DFT results

- RhGa4Al in I4/mcm: DFT-HSE06 density of states within about 0.4 eV of the Fermi level 0.296 states/eV per atom, shear modulus (Hill average) 32.33 GPa, Young's modulus (Hill average) 87.59 GPa, elastic constant C11 148.9 GPa, elastic constant C12 49.65 GPa, elastic constant C13 81.34 GPa
- Ca2Ni2Ga3 in C2/m: GAM formation energy -0.3 eV per atom
- cubic Cs2AgFeCl6 (cesium silver iron chloride) in Fm-3m, (110) slab, 10.7 Å thin film: AM05 (remark: not the ground state) largest spin moment on one atom 3.856 μB
- orthorhombic Tl2CdSe2 (thallium cadmium selenide) in Pbam: DFT-r2SCAN density 7.332 g/cm³, mean distance to the nearest neighbour 2.727 Å, lattice constant b 11.73 Å, lattice constant c 4.168 Å, mean distance from Cd to its 2 nearest neighbours 2.477 Å
- ZrS2 in R-3m, sheet, 2 layers: DFT (LDA) electron affinity 5.7 eV
- orthorhombic ZnGeN2 in Pna2_1, W-for-Zn substitution, on 1 of 8 sublattice sites: WC (remark: doubtful: it includes the strain energy of another functional's geometry) substitution energy 4.8 eV
- Ni2In3 in P-3m1, (11-20) surface, 6.5 Å film: AM05 density of states within about 0.2 eV of the Fermi level 0.529 states/eV per atom
- tetragonal Ca2Pt4CuGe3 (calcium platinum copper germanide) in P-4m2, neutral missing Ca atom, supercell size: 30 atoms: DFT-PBEsol density of states within about 0.4 eV of the Fermi level 0.472 states/eV per atom